First-principles data

| compound | case | theory | remark | impurity segregation energy at its preferred segregation site, relative to its preferred site in bulk iridium (negative if bound) [eV] |
|---|---|---|---|---|
| sulfur-containing Σ = 7 (321)[-111] symmetrical tilt boundary in face-centred cubic Ir | 1.21 solute atoms per nm² | RPBE | the same calculation in r2SCAN missed its lab check | -1.82 |